Calculated properties

When LaYNi4In2 in P-6m2, #187 is calculated with HSE06, the theoretical band gap is 0.00 eV.
When tetragonal SrC2 in I4/mmm (-0.5% biaxial strain in the (100) plane) is calculated with TASK, the theoretical band gap is 2.56 eV.
When W4CuAgAl6 in C2/m, #12 is calculated with MACE-MPA-0 (machine-learned potential), the bulk modulus is 184 GPa.
When SrHf2Pt2 in I4/mmm, #139 is calculated with MS2, the theoretical band gap is 0.00 eV.
When Sb4Se4I3Cl in Cm is calculated with rVV10, the hole mass (harmonic mean over directions) is 0.389 m_e, the shear modulus (Hill average) is 11.28 GPa, the Young's modulus (Hill average) is 29.37 GPa, the highest zone-centre vibration of the computed cell is 197.7 cm⁻¹, the energy of mixing from SbSeCl and SbSeI in the R-3m structure is 4.549 meV/atom and the Poisson's ratio (Hill average) is 0.302.
We ran EAM (force field) on Zr5Al in Cmmm and found that its volume is 22.7 Å³ per atom.
We ran r2SCAN on Si4GeSn3 in P2, #3 (+2.4% [001] uniaxial strain, lateral dimensions fixed) and found that its lowest optical phonon at the zone centre (negative if imaginary) is 62.85 cm⁻¹.
When Hf4AsSnN2 in P-6m2, #187 is calculated with WC, the density of states within about 0.2 eV of the Fermi level is 0.296 states/eV per atom.
When LiAlSiSe4 in I-4, #82 is calculated with HSE06, the theoretical smallest direct gap is 3.707 eV.
We ran r2SCAN on In5Al2P4As3 in R3m, #160 (remark: without LO-TO splitting) and found that its top optical phonon is 436 cm⁻¹.
We ran PBEsol on MoAl4 in I4/m (remark: doubtful: the cell is unstable against strain in DFT) and found that its elastic constant C11 is 124.1 GPa, its elastic constant C12 is 169.5 GPa, its elastic constant C13 is 92.98 GPa, its elastic constant C33 is 202.0 GPa and its elastic constant C44 is 50.00 GPa.
We ran PBEsol on Mn2NiPt9 in P-3m1, #164 (+2.4% isotropic strain within the (0001) plane) and found that its lattice constant a is 5.584 Å, its lattice constant c is 6.561 Å, its density is 18.04 g/cm³, its mean distance to the nearest neighbour is 2.706 Å, its shortest distance from Ni to its first shell of neighbours is 2.705 Å and its longest distance from Ni to its first shell of neighbours is 2.792 Å.
We ran B3LYP+SOC on Pb3SiO8 in Immm and found that its theoretical smallest direct gap is 1.079 eV.
We ran PBEsol on strontium hexafluoroplumbate in Fm-3m, #225 and found that its Poisson's ratio (Hill average) is 0.335.
When Pd2Te2IBr3 in Pm, #6 is calculated with rVV10, the volume is 28.4 Å³ per atom.
We ran rVV10 on TaHfS3Se in P3m1, #156 (constrained to the VHfS3Se lattice) and found that its density of states within about 0.2 eV of the Fermi level is 0.426 states/eV per atom.
In the lab, C (Fd-3m) shows a highest zone-centre phonon of 1332 cm⁻¹ (diamond, single crystal, Raman). We ran r2SCAN+D3(BJ)-ATM on cubic diamond (carbon) (remark: without LO-TO splitting) and found that its top optical phonon is 1328 cm⁻¹.
When Hf2CoPtGe2 in P3m1, #156 is calculated with MACE-MPA-0 (machine-learned potential), the volume is 16.9 Å³ per atom.
We ran r2SCAN on PbZnCd2Se2Te2 in Cm, #8 and found that its bulk modulus is 36 GPa.
We ran r2SCAN on yttrium sulfide fluoride in Pnma, #62 (-3% isotropic strain within the (001) plane) and found that its static permittivity is 11.0.
When lutetium monosilicide in Cmcm, #63 is calculated with PBEsol, the volume is 19.4 Å³ per atom.
When Ga2AlSbAs2 in Cm, #8 is calculated with evGW0@r2SCAN, the theoretical band gap is 1.67 eV.
When sodium azide in I4/mcm, #140 is calculated with MGGAC, the mean electron mass is 0.98 electron masses.
When PdNiB2 in Pmn21, #31 is calculated with HSE06, the theoretical band gap is 0.00 eV.